DFT results

PBEsol on HSE06 geometries run on monoclinic ZrO2 (P21/c), vacancy of O, charge -1, spin 1/2, on the O site with 4 Zr at a mean 2.21 Å, about C1 symmetry, nucleus: Zr with 7 O at 2.05 to 2.29 Å, 5.81 Å from the atom with the most spin (remark: not checked against measurements) finished: ⁹¹Zr quadrupole coupling constant CQ = -23.7 MHz
r²SCAN on HSE06 geometries run on HfZrO4 (No. 7), vacancy–vacancy defect pair (VO–VZr), polar orthorhombic phase, Hf and Zr in alternate (001) planes, charge -1, spin 1/2, on the O site with 1 Hf and 2 Zr at a mean 2.11 Å, about C1 symmetry, nucleus: Zr with 7 O at 2.07 to 2.27 Å, 3.79 Å from the atom with the most spin (remark: this charge is never the stable one) finished: ⁹¹Zr quadrupole coupling constant CQ = 16.3 MHz, ∫(ρ↑ − ρ↓) dV over the atom's Voronoi cell = 0.004 electrons
r²SCAN on HSE06 geometries run on zircon-type ZrSiO4, Zr vacancy (VZr), charge -3, spin 1/2, about Cs symmetry, nucleus: Zr with 8 O at 2.13 to 2.28 Å, 4.59 Å from the atom with the most spin (remark: this charge is never the stable one; the state is in doubt) finished: ⁹¹Zr quadrupole coupling constant CQ = -21.9 MHz, ∫(ρ↑ − ρ↓) dV over the atom's Voronoi cell = -0.001 electrons